(010) LuH2O2Cl surface [P21/m], thickness t = 6.9 Å / PET-MAD-S 1.6 (machine-learned potential) / surface energy: 0.61 J/m^2
(010) BiInSe3 surface [Pnma], thickness t = 8.2 Å / BLYP (remark: doubtful: it includes the strain energy of another functional's geometry) / surface energy: 0.15 J/m^2
Pd3Ni2 [C2/c], (010) surface, 13.1 Å film / SevenNet-l3i5 (machine-learned potential) / surface energy: 1.75 J/m^2
(100) Pt4CuSn surface [C2/m], thickness t = 4.4 Å / r²SCAN+D3(BJ) / surface energy: 1.79 J/m^2
(10-10) D019 WIr3 surface, thickness t = 19.0 Å / HISS (remark: doubtful: it includes the strain energy of another functional's geometry) / surface energy: 3.53 J/m^2
(110) Zr3Ni surface [Cmcm], thickness t = 12.3 Å / SevenNet-0 (machine-learned potential) / surface energy: 1.84 J/m^2
(010) CaPtAl surface [Pbcm], thickness t = 11.3 Å / rev-vdW-DF2 (remark: doubtful: it includes the strain energy of another functional's geometry) / surface energy: 1.45 J/m^2
NbW2Mo3 [Cmmm], (100) surface, 9.0 Å film / HSE12s+SOC (remark: doubtful: it includes the strain energy of another functional's geometry) / surface energy: 3.34 J/m^2